Formula  Symmetry  Case  Functional  Remark  Result
reactant complex of the gas-phase abstraction Ru(chd)(CO)3 + Cl → Ru(cyclo[CH2CHCHCHCHCH])(CO)3 + HCl  -  doublet; chd: 1,3-cyclohexadiene  ωB97X-D3(BJ)  -  r_C–H (bond cleaved in the reaction) 1.10 Å; MBO of the C–H bond that breaks in the reaction 0.92; chlorine–hydrogen distance for the bond that the reaction forms 2.78 Å; Mayer bond order for the chlorine–hydrogen bond established in the course of the reaction 0.00
amorphous SiO2 with 4.1 OH per 100 Å² of surface  -  reaction O-H* + RuCp2 → O-Ru(C5H5)* + CpH (RuCp2 = bis(cyclopentadienyl)ruthenium) at a full inhibitor layer of butylphosphonic acid (bound by BuPO3H2 + OH* → PC4H10O3* + H2O; 3.4 per nm²), less one molecule per cell,, 1.45 nm² of surface per supercell  r²SCAN+rVV10  not checked against measurements; one patch of a glass that a learned potential made; the slab has a lower form  E(adsorbed products) − E(separated reactants) 0.70 eV
one Zr atom filling a single Ir vacancy 2.3 Å beneath the Al/Ir-terminated (110) facet of IrAl  -  -  RPBE on rescaled rev-vdW-DF2 geometries  the same calculation in rev-vdW-DF2 missed its lab check on pure metals  Zr-for-Ir substitution energy vs. solid zirconium and iridium 0.75 eV; energy of segregation from the corresponding site 4.4 Å deep to this site (negative if favorable) -1.35 eV
an isolated pair of neutral He and Kr atoms  -  lowest electronic state found, head-on collision, by centre-of-mass energy  scalar-relativistic ωB97M-V  the same calculation in r2SCAN missed its lab check on noble gases' repulsion below 80 eV  minimum internuclear distance at a collision energy of 1 eV 1.990 Å; minimum internuclear distance at a collision energy of 3 eV 1.676 Å; minimum internuclear distance at a collision energy of 10 eV 1.306 Å; minimum internuclear distance at a collision energy of 30 eV 0.946 Å; minimum internuclear distance at a collision energy of 100 eV 0.631 Å; minimum internuclear distance at a collision energy of 300 eV 0.4201 Å
Si dangling bond (backed by three O) with added F near the interface of nitrided SiO2 on Si(001)  -  5.9 Å from interface 1 on the amorphous SiO2 side  DFT (r2SCAN)  one site in one model; the site was built around H, so may be tight; a lower structure may be missing; not checked against measurements  binding energy (positive if bound) relative to interstitial F 5.5 Å into the amorphous SiO2 (Fermi level at the VBM of Si) 3.97 eV; binding energy (positive if bound) relative to interstitial F 5.5 Å into the amorphous SiO2 (Fermi level at mid-gap of Si) 3.59 eV; binding energy (positive if bound) relative to interstitial F 5.5 Å into the amorphous SiO2 (Fermi level at the CBM of Si) 3.21 eV
zinc-blende GeSi  F-43m  Mn on Ge's site, ordered model, neutral, 3 unpaired electrons, 1e20 defects/cm³  PBEsol (partly with r²SCAN force constants) + T-matrix and Boltzmann transport  the same calculation in r2SCAN missed its lab check; leaves out scattering by the defect's spin or reorientation; rough, as its electronic state depends on the k-points; the real, disordered material conducts heat much less well  average phonon-defect relaxation rate 1/τ at 0.5 THz, mass mismatch only 0.00071 ns⁻¹; average phonon-defect relaxation rate 1/τ at 1 THz, mass mismatch only 0.012 ns⁻¹; average phonon-defect relaxation rate 1/τ at 1.5 THz, mass mismatch only 0.072 ns⁻¹; average phonon-defect relaxation rate 1/τ at 2 THz, mass mismatch only 0.36 ns⁻¹; average phonon-defect relaxation rate 1/τ at 3 THz, mass mismatch only 5.4 ns⁻¹; average phonon-defect relaxation rate 1/τ at 4 THz, mass mismatch only 8.6 ns⁻¹
amorphous InGaZnO4 of low density (5.53 g/cm³)  -  O vacancy (charge +1; the missing O was bonded to 1 In, 1 Ga and 1 Zn; nearest metals In at 2.3 Å, Zn at 2.3 Å, Ga at 2.6 Å, Zn at 3.2 Å and Zn at 3.4 Å)  LAK on r²SCAN geometries  not checked against measurements; a learned potential made the glass; it may ionize in a larger cell  rms width of the whole ESR spectrum from In, Ga and H hyperfine coupling 561.9 mT; square root of the second central moment of the full EPR spectrum due to In, Ga and H hyperfine interactions without the nucleus contributing most 18.7 mT; spin PR (fraction of the ~170-atom supercell) 0.032
single Rh adatom on bare rutile TiO2(110)  -  no reaction with the surface  HSE06+D3(BJ)//r²SCAN+rVV10  the same calculation in r2SCAN+rVV10 missed its lab check; depends on the slab's thickness  adatom binding energy Eb, free-atom reference (positive = bound) 2.35 eV
a free-standing (112) film of 8 cation layers cut from tetragonal (P42/nmc) Hf0.5Zr0.5O2  -  indexed on a 3.6 × 3.6 × 5.2 Å cell, Hf and Zr in alternate planes, with 1 × (3 O replaced by 2 N) on each face per 37 Å² cell  r²SCAN+rVV10  not checked against measurements; it may have no barrier to the lower form; only metastable  effective co-ordination number of cation layer 7, counting inwards from the face whose vacuum level is higher 6.4; effective co-ordination number of cation layer 8, counting inwards from the face whose vacuum level is higher 4.8
the gas-phase dissociation Hf(MeCp)2⁺ → Hf(MeCp) + MeCp⁺  -  -  ωB97M-V//ωB97X-D3(BJ)  not checked against measurements; a ground state's spin is unsure  D(0 K) 7.40 eV
cubic scandium(III) oxide  -  Al interstitial (Al_i)  DD-RSH-CAM  a lower state may be missing; the host's gap may be too wide; this method missed its lab check  (+3/0) level relative to the valence band maximum 5.67 eV; (+3/0) level's depth below the conduction band minimum 1.60 eV; (0/-1) level relative to the valence band maximum 6.78 eV; (0/-1) level's depth below the conduction band minimum 0.49 eV
atomic H adsorbed on Co/Si-terminated CoSi(100) precovered with 20.5 Co per nm²  -  slab area 1.17 × 10⁻¹⁴ cm² per cell  r²SCAN+rVV10//rev-vdW-DF2  the same calculation in rev-vdW-DF2 missed its lab check on clean surfaces; the energy of spin polarization is rev-vdW-DF2's; the slab's lower magnetic state isn't used  formation energy relative to H2(g) -0.77 eV